LaAg2Ca (space group Fm-3m) by OFR2 -> density of states within about 0.2 eV of the Fermi energy 0.777 states/eV per atom, mean magnitude of the group velocity on the Fermi surface 4.224 10⁵ m/s
SnNi6W (space group P4/mmm) by r²SCAN -> density of states within about 0.2 eV of the Fermi energy 0.908 states/eV per atom
IrV7 (space group I4/mmm) by SG4 -> density of states within about 0.2 eV of the Fermi energy 0.884 states/eV per atom
HgNa3F6 (space group R3), at 16 GPa by PBEsol (remark: doubtful: the average over energy may be far from the value at the Fermi level itself, and can even change the other way) -> density of states within about 0.2 eV of the Fermi energy 0.914 states/eV per atom
Mo4NbTa (space group P-3m1) by r2SCAN+SOC -> density of states within about 0.2 eV of the Fermi energy 0.455 states/eV per atom
RhAu2Zn3 (space group P4/mmm) by HSE06 -> density of states within about 0.2 eV of the Fermi energy 0.205 states/eV per atom
AlInMn2 (space group P4/mmm) by PBEsol+SOC -> density of states within about 0.2 eV of the Fermi energy 0.430 states/eV per atom, maximum local spin moment 2.435 Bohr magnetons, maximum on-site orbital magnetic moment (absolute value) 0.023 Bohr magnetons
AuPdCa2 (space group Fm-3m), under biaxial strain of +1% in the (110) plane, other dimensions fixed by PBEsol -> density of states within about 0.2 eV of the Fermi energy 0.465 states/eV per atom, mean magnitude of the group velocity on the Fermi surface 6.872 10⁵ m/s, strain energy E_s 1.837 meV per atom, average in-plane normal stress (+ tensile, − compressive) 1.286 GPa
SnGe (space group P4/nmm) by optB88-vdW -> density of states within about 0.2 eV of the Fermi energy 0.508 states/eV per atom, mean magnitude of the group velocity on the Fermi surface 10.42 10⁵ m/s
NbTa2 (space group Fd-3m) by LDA -> density of states within about 0.2 eV of the Fermi energy 1.154 states/eV per atom
SnCoSi (space group F-43m), constrained to the CoAlSi lattice by LDA (VWN) -> density of states within about 0.2 eV of the Fermi energy 0.343 states/eV per atom, mean magnitude of the group velocity on the Fermi surface 7.879 10⁵ m/s, maximum local spin moment 0.000 Bohr magnetons
Zr2SSeTe2 (space group P3m1), -2% (0001) biaxial strain by HSE06 -> density of states within about 0.2 eV of the Fermi energy 0.126 states/eV per atom